Computed values

| formula | space group | case | theory | remark | result |
|---|---|---|---|---|---|
| monoclinic HfO₂ | P2₁/c | defect pair of Mg at the Hf position and S at the O position (Mg_Hf–S_O), charge 0, on the O site with 3 Hf at 2.04 to 2.14 Å, atom: S with 1 O at 1.70 Å, 3 Hf at 2.50 to 2.65 Å and 1 Mg at 2.66 Å, part of the defect | r2SCAN ΔSCF | such values missed their lab check, which had only other elements | S 2p XPS chemical shift vs. S on the O site (q = 0) 2.51 eV; initial-state contribution to the S 2p core-level shift relative to substitutional S on the O site in charge state 0 2.43 eV; S 2p XPS shift due to final-state effects (referenced to sulfur substituting for oxygen in the 0 charge state) 0.08 eV |
| a bilayer of GaSe-type GaInSe2 (Se-Ga-In-Se from the bottom) on ZrSe2 in AbC CaaC stacking | - | sites lettered from the bottom, anions in capitals, strained to a common lattice | rev-vdW-DF2 | not checked against measurements | potential step ΔV (upper minus lower vacuum) -97.8 mV |
| gaseous AlBr3(SMe2) | - | name: tribromo(dimethyl sulfide)aluminium | binary-encounter-Bethe (BEB) theory on G0W0 levels//ωB97X-D3(BJ) | this method missed its lab check | maximum total electron ionization cross section σ_max 25.6 Å² |
| clean (0001) face of AlN in the (2×2) aluminum-adatom phase | - | reaction NH2N(CH3)2(g) → NH2* + N(CH3)2* (dissociative adsorption; NH2 goes to the Al rest atom and N(CH3)2 to the Al adatom) at an adatom and the nearest rest atom (bare Al and bare Al), calculated in a cell of 1.00 square nanometers | RPBE//r2SCAN+rVV10 | r2SCAN+rVV10 missed its lab check on barriers | barrier height ΔE‡ referenced to the adsorbed reactant state 0.40 eV; ETS relative to the separated reactants -0.31 eV; reverse activation energy 3.50 eV |
| an O vacancy near the interface of amorphous Al2O3 on β-Ga2O3(-201) | - | 1.4 Å into the amorphous Al2O3 from interface 1 | HSE | one site in one model; a metastable level; this method missed its lab check | defect transition energy (+1/0) measured upward from the top of the β-Ga₂O₃ valence band 3.50 eV |
| polar orthorhombic (Pca21) Hf₀.₅Zr₀.₅O₂ with Gd on 12.5% of the cation sites and compensating vacancies on 3.12% of the O sites | - | (111)-oriented film at +2% epitaxial strain, biaxial, one Hf₁₄Zr₁₄Gd₄O₆₂ special quasirandom structure, uniform switching through the t-phase | HSE06 on r2SCAN+rVV10 geometries | not checked against measurements; the polar phase is strongly distorted; the tetragonal structure is distorted; the reversed state isn't stable | barrier to the t-phase 7.7 meV per formula unit |
| gas-phase dissociative electron attachment e⁻ + WCl5(NEt2) → WCl5⁻ + NEt2 | - | - | PBE0-D3(BJ)//ωB97X-D3(BJ) | not checked against measurements | Eth (thermochemical, 0 K) -1.22 eV |
| Cl–Si(100)(2×1) with one Si–Cl bond per dimer atom | - | Cl atom (in Cl2S, which has no bond to the surface; bonded to S; one of 2 alike) of reacted SOCl2 (split into Cl2S (with no bond to the surface) and O (on Si)), coverage 0.85 × 10¹⁴ cm⁻² | r2SCAN ΔSCF on r2SCAN+rVV10 geometries | its lab check passed, but had no case like this; other products may be lower; less sure, as electrons probably drifted into a level that the hole pulls down | EB(Cl 2p3/2) (adsorbate-free surface E_vac = 0, calibrated to one experimental line) 205.37 eV |
| fluorinated α-Al2O3(0001), with 5.1 terminal F and 5.1 bridging F per nm² | - | etch step *AlF2 + *O + HF(g) + HF(g) → *AlF2-F + *O-H + HF(g) (HF splitting its H-F bond over AlF2 and O, with a second HF as the proton's relay), 1.37 nm² cell | r2SCAN+rVV10 | not checked against measurements; other bonds change too; the product isn't quite the equation's | ΔE (separated reactants → separated products) -0.45 eV; E(adsorbed products) − E(separated reactants) -1.11 eV |
| bare Cu(111) surface | - | N atom (bonded to C and W) of intact adsorbed W(NtBu)2(NMe2)2, coverage 0.67 × 10¹⁴ cm⁻² | r2SCAN on r2SCAN+rVV10 geometries | - | ground-state q_Bader(N) -1.17 e |
| bare Al(111) | - | C atom (bonded to H, O and 2 C) of intact adsorbed iPrOH, coverage 0.91 per nm² | RPBE ΔSCF on r2SCAN+rVV10 geometries | not checked against measurements; the hole is probably overscreened in this small cell | core-level C 1s binding-energy shift (relative to C bonded to H, O and 2 C in gaseous iPrOH, after adding the adsorbate-free surface's work function) -0.87 eV |
| structurally rearranged model of a-Si₃N₄ with F and NH species | - | one impact of a neutral 50 eV Ar atom, angle of incidence 30° (normal = 0°), 0.63 Å from N 1.0 Å below the top and 1.27 Å from H 0.8 Å below the top, 0 K, depth below the topmost host atom, negative for positions above it | r2SCAN molecular dynamics | one trajectory, not a mean; a learned potential made the glass | total kinetic energy of the slab atoms after 24.2 fs 6.42 eV; total kinetic energy of the slab atoms after 28 fs 17.09 eV; total kinetic energy of the slab atoms after 51.1 fs 23.67 eV; total kinetic energy of the slab atoms after 89.9 fs 15.69 eV; total kinetic energy of the slab atoms after 110.1 fs 14.03 eV; total kinetic energy of the slab atoms after 146.5 fs 13.11 eV |
| non-crystalline GeS₂ | - | reaction S-S + NH3 → S-NH2 + H-S of one molecule with one S-S bond, at one 2.02 Å bond picked as typical, with the attacked S bonded to 1 S and 1 Ge, and the leaving S to 1 S and 1 Ge at an angle of 105° to the bond, with the molecule beside it, before it reacts | r2SCAN+rVV10 | a learned potential made the glass | atoms-in-molecules (AIM) charge on the S undergoing attack -0.29 e; AIM charge on the departing sulfur atom -0.30 e; net Bader charge on the reacting molecule's N -1.18 e; net atomic charge of the transferred H from Bader analysis 0.40 e |
| thermal ALD of MoSi2 on Si-terminated hexagonal MoSi2(10-11) from MoH2Cp2, then SiH3Cl | - | doses: 10 Pa for 2 s then 100 Pa for 10 s, with 5 s purges | a mean-field microkinetic model on optB88-vdW//rev-vdW-DF2 (worse than guessing on published processes) | this model missed its lab check; growth from the precursor alone may be false; the model has no sink for the precursor's carbon, so any that stays limits growth; some by-products' volatility is assumed; no growth of MoSi2, with solid SiC favoured; that may be false, as this functional puts deposition too far uphill | net growth per cycle of molybdenum at a deposition temperature of 200 °C 0.00 atoms/nm²; net growth per cycle of silicon at a deposition temperature of 200 °C 0.00 atoms/nm²; net growth per cycle of molybdenum at a deposition temperature of 300 °C 0.0066 atoms/nm²; net growth per cycle of silicon at a deposition temperature of 300 °C 0.013 atoms/nm² |
| a-In-Ga-O (cation ratio In:Ga = 1:5) | - | O atom (bonded to 1 In and 2 Ga at 1.87 to 2.16 Å) (the lower in coupling of 2 such), pristine, quenched model 7 | r2SCAN with semicore states | such values missed their lab check; a learned potential made the glass | ¹⁷O quadrupole coupling C_Q (eQV_zz/h) -5.44 MHz |
| the (41-51) twin boundary in WC-type TaN | - | - | LAK + Landauer transport | the same calculation in r2SCAN missed its lab check on pure metals' clean boundaries; a lower structure may exist; sensitive to the cell, as the crystal has few channels | resistance–area product (RA) 175 fΩ m²; mean electron reflectance 83.3 %; specific Landauer conductance (per unit area) 0.004764 ×10¹⁵ S/m² |
| a-Ga-Zn-O (cation ratio Ga:Zn = 1:1) | - | O atom (neighbours Zn at 1.94 Å (which has 4 O), Ga at 1.98 Å (6 O), Zn at 2.07 Å (5 O), Ga at 2.11 Å (5 O); 2.52 Å from the defect) at interstitial H (charge -1; as H on metal; nearest metals Ga at 1.6 Å, Zn at 2.1 Å, Ga at 2.9 Å, Zn at 3.0 Å and Zn at 3.3 Å) | r²SCAN | such values missed their lab check; a learned potential made the glass; usually not the lowest form at this charge | ¹⁷O quadrupole coupling C_Q (eQV_zz/h) 2.57 MHz; asymmetry parameter η of the electric field gradient tensor 0.31 |
| amorphous In-Zn oxide (In:Zn = 2:1) | - | In atom (bonded to 6 O; 3.00 Å from the defect) at interstitial H (charge -1; as a hydroxyl; nearest metals Zn at 2.5 Å, Zn at 2.7 Å, In at 2.7 Å, In at 3.0 Å and In at 3.0 Å) | r²SCAN | not checked against measurements; a learned potential made the glass; the structure isn't a minimum in HSE06; it may ionize in a larger cell; metals trap two of the electrons, and in HSE06 such forms are almost never as stable as charge +1; includes a lasting rearrangement of the glass; without the cell's charged background, about 0.2 eV higher per unit of positive charge; with the core hole its sign may differ | In 1s binding energy shift in the initial-state approximation, relative to the In mean in the pristine film -0.24 eV; initial-state ΔBE(In 1s) vs. the same atom without the defect 0.10 eV |
| HF-mediated oxidation of the Si-H linkage of cluster Si(GeH₃)₃-H (SiGe model) by H₂O₂ in H2O | - | 3 more explicit waters, c(etchant) = 1 mol/L, etchant preassembled, oxidation in one step | ωB97M-V/C-PCM//B3LYP-D4 | this method missed its lab check; the change with temperature is unreliable | log₁₀(k_TST/s⁻¹) per bond (80 °C, [preassociated etchant] = 1 M) -10.6 |
| polar orthorhombic (Pca21) Hf₀.₅Zr₀.₅O₂ with Zn on 3.12% of the cation sites and compensating vacancies on 1.56% of the O sites | - | (111) film, 0% biaxial strain, Zr₁₆Hf₁₅ZnO₆₃ SQS cell, homogeneous polarization switching with polar and spacer layers interchanged | r2SCAN+rVV10 | - | mean anion shift relative to the cation sublattice 0.546 angstrom; effective anion charge averaged over the switching path -1.96 e |
| gaseous AlMe3(PH3) | - | name: trimethyl(phosphine)aluminium | G0W0@ωB97X-D3(BJ)//ωB97X-D3(BJ) | not checked against measurements | electron binding energy of occupied level 2, numbered downward from the highest with degenerate levels taken together 10.7 eV; electron binding energy of occupied level 3, numbered downward from the highest with degenerate levels taken together 13.0 eV; electron binding energy of occupied level 4, numbered downward from the highest with degenerate levels taken together 13.3 eV; electron binding energy of occupied level 5, numbered downward from the highest with degenerate levels taken together 13.7 eV; electron binding energy of occupied level 6, numbered downward from the highest with degenerate levels taken together 15.0 eV; electron binding energy of occupied level 7, numbered downward from the highest with degenerate levels taken together 21.2 eV |
| Pd in place of one Sc atom 2.6 Å below the Sc-terminated ScSi(010) surface | - | axes c < a < b | BEEF-vdW on rescaled rev-vdW-DF2 geometries | the same calculation in rev-vdW-DF2 missed its lab check on pure metals | Pd_Sc defect formation energy with chemical potentials from solid Pd and solid Sc 1.46 eV; segregation energy E_seg with respect to the same type of site at a depth of 4.8 Å (negative if this site is favoured) 0.05 eV |
| the reaction CH3CHCHC* → CH2CHCHC* + H* on Al/Cu-terminated θ-CuAl2(101) | - | - | harmonic transition-state theory on rev-vdW-DF2 | this method missed its lab check on barriers; the surface itself rearranges | log10 of the reverse rate constant in s⁻¹ at 300 °C, per site at unit coverages 4.9 |
| amorphous In2O3 | - | O atom (bonded to 4 In; 3.66 Å from the defect) at interstitial H (charge -1; as a hydroxyl; nearest metals In at 2.3 Å, In at 2.7 Å, In at 2.7 Å, In at 2.8 Å and In at 3.1 Å) | r²SCAN | such values missed their lab check; a learned potential made the glass; it may ionize in a larger cell; metals trap two of the electrons, and in HSE06 such forms are almost never as stable as charge +1; includes a lasting rearrangement of the glass | ¹⁷O quadrupole coupling C_Q (eQV_zz/h) -3.05 MHz; asymmetry parameter η of the electric field gradient tensor 0.44 |